Simulation summary

According to PBE0-D3(BJ)//ωB97X-D3(BJ), the gas-phase electron-impact dissociative ionization GeF(NH2) + e⁻ → NH2⁺ + GeF + 2e⁻ (remark: not checked against measurements) has a thermochemical reaction threshold ΔE(0 K) of 14.88 eV. At the HSE06 + Boltzmann transport with a constant relaxation time level, Li2Ga (space group Cmcm, no. 63) (r2SCAN structure, axes c < a < b) (remark: the same calculation in r2SCAN missed its lab check on Hall coefficients for a constant mean free path; a component's sign depends on the scattering that is assumed) shows a low-field Hall coefficient R_0 for H ∥ a at T = 295 K of 1.54 ×10⁻¹⁰ m³/C, a low-field ordinary Hall constant at 295 K for a field applied along the b direction (positive if hole-like) of 0.347 ×10⁻¹⁰ m³/C, a low-field ordinary R_H (295 K, H ∥ c) of 0.487 ×10⁻¹⁰ m³/C and a directional mean of the ordinary Hall coefficient for ω_cτ ≪ 1 at 295 K (R_H < 0 for electrons) of 0.790 ×10⁻¹⁰ m³/C. According to detailed balance with unit sticking on optB88-vdW//rev-vdW-DF2, cyclo[CH(SiH3)CHCHCHCH] adsorbed on Si-terminated TaSi2(10-12) (remark: the same calculation in rev-vdW-DF2 missed its lab check on binding energies; an adsorbed state has a lower form, perhaps behind a barrier; some starts fell apart, so it may be short-lived) has a log10 of the rate constant for desorption in s⁻¹ at 200 °C of 7.3, a log10 of the rate constant for desorption in s⁻¹ at 300 °C of 9.3 and a log10 of the rate constant for desorption in s⁻¹ at 400 °C of 10.6. According to HSE06, a Si dangling bond (backed by two Si and one O) with added OH near the interface of La-doped HfO2/SiO2 on Si(001) (0.4 Å into the Si from interface 4, the lower (001) face of Si against SiO2) (remark: one site in one model; the site was built around H, so may be tight; a lower structure may be missing; not checked against measurements) has a passivation reaction energy (negative if exothermic) exchanging atoms with O2 molecules and H2 molecules (Fermi level at mid-gap of Si) of -4.78 eV and an energy of passivation by H2O with elimination of 1/2 H2 (E_F midway between the Si VBM and CBM, negative if exothermic) of -2.16 eV.